Computed values

low-cristobalite SiO2(101) carrying 4.9 single (Q³) SiOH groups per 100 Å², reaction O-SiH2I* + H → O-SiHI* + H2 (hydrogen abstraction by a radical; following O-H* + SiH2I2 → O-SiH2I* + HI; the grafted Si is bonded to one O of the surface), 1.63 nm² cell
functional: HSE06-D3(BJ)//r2SCAN+rVV10
calculated E_LUMO − E_HOMO of the thin slab before the step (surface states counted): 6.28 eV
slab HOMO energy vs. vacuum before reaction: -7.59 eV
lowest unoccupied eigenvalue of the slab prior to the step (E_vac = 0): -1.31 eV
calculated energy gap of the reacted thin slab including surface states once any gaseous product has left: 2.74 eV
slab HOMO energy vs. vacuum after reaction (any gas-phase product removed): -6.10 eV
lowest unoccupied orbital energy of the slab on the vacuum scale after the step, once any gaseous product has left: -3.36 eV

bare m-ZrO2(-111), etch step F2(g) → F (on 1 O and 1 Zr) + F (on 1 Zr) (F2 breaking its F-F bond), 1.33 nm² cell
functional: HSE06-D3(BJ)//r2SCAN+rVV10
calculated thin-slab energy gap before the reaction step, taking surface states into account: 5.25 eV
slab HOMO energy vs. vacuum before the reaction step: -7.57 eV
vacuum-referenced lowest unoccupied eigenvalue of the slab prior to the step: -2.32 eV
calculated E_gap (thin slab, incl. surface states, products adsorbed): 4.28 eV

β-Si3N4(0001) with a mixed termination of 6.0 NH2 nm⁻² and 6.0 NH nm⁻², etch step (*N)SnF3 + HF(g) → *NH + SnF4(g) (HF breaking the last Sn-N back bond; once the site has reacted with 2 HF; Sn in place of the reacting Si atom; the site also has a dative bond to *NH; the site also has a dative bond to *NH2), 1.50 nm² cell
functional: HSE06-D3(BJ)//r2SCAN+rVV10
calculated thin-slab energy gap before the reaction step, taking surface states into account: 4.84 eV
slab HOMO energy vs. vacuum before the reaction step: -5.92 eV
vacuum-referenced lowest unoccupied eigenvalue of the slab prior to the step: -1.08 eV
calculated thin-slab E_gap incl. surface states after reaction and desorption of any volatile product: 4.34 eV
slab HOMO energy vs. vacuum after reaction, with any gas-phase product removed: -5.13 eV
bottom of the slab's unoccupied states relative to vacuum at the end of the step, with any evolved gas removed: -0.79 eV

fluorinated α-Al2O3(1-102), with 8.2 terminal F and 8.2 bridging F per nm², etch step *AlF3 + HCl(g) → *AlF3-Cl + H (on 1 O) (HCl splitting its H-Cl bond), 1.22 nm² cell
functional: HSE06-D3(BJ)//r2SCAN+rVV10
remark: the saddle covers only a later part of the step; the surface is metastable, as it has a lower form
calculated Eg of the thin slab at the TS, surface states included: 7.38 eV

clean (110) surface of InP, reaction AsH2C(CH3)3(g) → AsHC(CH3)3* + H* (dissociative adsorption; AsHC(CH3)3 goes to the In atom and H to the P atom) at two top atoms that surface each other across a trough (bare In and bare P), 1.47 nm² cell
functional: HSE06-D3(BJ)//r2SCAN+rVV10
remark: its k-points omit Γ, so the gap may be too wide
calculated E_LUMO − E_HOMO of the thin slab before the step (surface states counted): 2.37 eV
slab HOMO energy vs. vacuum before reaction: -5.83 eV
lowest unoccupied eigenvalue of the slab prior to the step (E_vac = 0): -3.46 eV
calculated thin-slab Eg at the TS including surface states: 2.22 eV
calculated energy gap of the thin slab including surface states with the products bound to the surface: 2.14 eV

H-saturated Si(100)-2×1 (two H per dimer, one on each Si), reaction Si-H* + SiH3(NSi2H6) → Si-NSi2H6* + SiH4 (ligand's swap with surface hydrogen), 1.18 nm² cell
functional: HSE06-D3(BJ)//r2SCAN+rVV10
remark: its k-points omit Γ, so the gap may be too wide
calculated E_LUMO − E_HOMO of the thin slab before the step (surface states counted): 2.12 eV
slab HOMO energy vs. vacuum before reaction: -5.50 eV
lowest unoccupied eigenvalue of the slab prior to the step (E_vac = 0): -3.38 eV
calculated energy gap of the reacted thin slab including surface states once any gaseous product has left: 2.08 eV
slab HOMO energy vs. vacuum after reaction (any gas-phase product removed): -5.41 eV
lowest unoccupied orbital energy of the slab on the vacuum scale after the step, once any gaseous product has left: -3.33 eV

adsorbate-free amorphous InGaZnO4, reaction H2S → SH* + H* (dissociative adsorption), 1.16 nm² cell
functional: r2SCAN+rVV10
remark: one patch of a glass that a learned potential made
calculated E_LUMO − E_HOMO of the thin slab before the step (surface states counted): 1.92 eV
calculated energy gap of the thin slab including surface states with the products bound to the surface: 1.82 eV

clean (110) surface of InP, reaction Ga (adatom) + In (top layer) → Ga (top layer) + In (adatom) (incorporation of an adatom), 1.47 nm² cell
functional: HSE06-D3(BJ)//r2SCAN+rVV10
remark: its k-points omit Γ, so the gap may be too wide
calculated gap of the thin slab with its surface states (with Ga as an adatom): 0.88 eV
highest occupied level of the slab (with Ga as an adatom, relative to vacuum): -4.46 eV
lowest unoccupied level of the slab (with Ga as an adatom, relative to vacuum): -3.58 eV
calculated gap of the thin slab with its surface states (with Ga in the top layer, and the In atom that it displaced as an adatom nearby): 0.93 eV
highest occupied level of the slab (with Ga in the top layer, and the In atom that it displaced as an adatom nearby, relative to vacuum): -4.43 eV
lowest unoccupied level of the slab (with Ga in the top layer, and the In atom that it displaced as an adatom nearby, relative to vacuum): -3.50 eV

Ge(100)-(2×1), with one F on each dimer atom, etch step F2(g) → F (on a further Ge and a further Ge) + F (on the site's neighbour Ge), with the surface's Ge-Ge parted (the first reaction of F2 near the Ge-Ge dimer bond of (*Ge)2(*GeF)GeF), 1.28 nm² cell
functional: HSE06-D3(BJ)//r2SCAN+rVV10
remark: its k-points omit Γ, so the gap may be too wide
calculated thin-slab energy gap before the reaction step, taking surface states into account: 1.74 eV
slab HOMO energy vs. vacuum before the reaction step: -7.59 eV
vacuum-referenced lowest unoccupied eigenvalue of the slab prior to the step: -5.85 eV
calculated E_gap (thin slab, incl. surface states, products adsorbed): 1.49 eV

(100) surface of Si0.5Ge0.5 in the 2×1 reconstruction with one F at each end of every dimer, etch step (*Ge)2(*GeF)SiF + H(g) → (*Ge)(*GeF)SiHF + *Ge• (H• breaking the Si-Ge back bond, from the Si side), at a site with one Si that starts bonded to F at 1.59, Ge at 2.38, Ge at 2.38 and Ge at 2.46 Å, whose 2.38 Å bond breaks, 1.22 nm² cell
functional: HSE06-D3(BJ)//r2SCAN+rVV10
remark: its k-points omit Γ, so the gap may be too wide; one random arrangement of the alloy
calculated thin-slab energy gap before the reaction step, taking surface states into account: 1.83 eV
slab HOMO energy vs. vacuum before the reaction step: -7.37 eV
vacuum-referenced lowest unoccupied eigenvalue of the slab prior to the step: -5.54 eV
calculated E_gap (thin slab, incl. surface states, products adsorbed): 0.84 eV

clean AlN(10-10) surface, etch step *NH + HCl(g) → Cl (on 1 Al) + *NH-H (HCl splitting its H-Cl bond; once the site has reacted with 1 HCl), 0.93 nm² cell
functional: HSE06-D3(BJ)//r2SCAN+rVV10
calculated thin-slab energy gap before the reaction step, taking surface states into account: 3.78 eV
slab HOMO energy vs. vacuum before the reaction step: -6.76 eV
vacuum-referenced lowest unoccupied eigenvalue of the slab prior to the step: -2.98 eV
calculated Eg of the thin slab at the TS, surface states included: 3.66 eV
calculated E_gap (thin slab, incl. surface states, products adsorbed): 3.98 eV

hydroxylated bixbyite In2O3(111), with 3.4 bridging OH per nm², etch step HCl(g) → Cl (on 1 In) + H (on 1 O) (HCl splitting its H-Cl bond, starting over In and O), 1.78 nm² cell
functional: HSE06-D3(BJ)//r2SCAN+rVV10
calculated thin-slab energy gap before the reaction step, taking surface states into account: 2.70 eV
slab HOMO energy vs. vacuum before the reaction step: -6.47 eV
vacuum-referenced lowest unoccupied eigenvalue of the slab prior to the step: -3.77 eV
calculated E_gap (thin slab, incl. surface states, products adsorbed): 2.68 eV

clean MgO(100) surface, etch step Br2(g) → Br (on 1 Mg) + Br (on 1 O) (Br2 breaking its Br-Br bond), 1.41 nm² cell
functional: HSE06-D3(BJ)//r2SCAN+rVV10
calculated thin-slab energy gap before the reaction step, taking surface states into account: 4.87 eV
slab HOMO energy vs. vacuum before the reaction step: -6.11 eV
vacuum-referenced lowest unoccupied eigenvalue of the slab prior to the step: -1.24 eV
calculated Eg of the thin slab at the TS, surface states included: 1.63 eV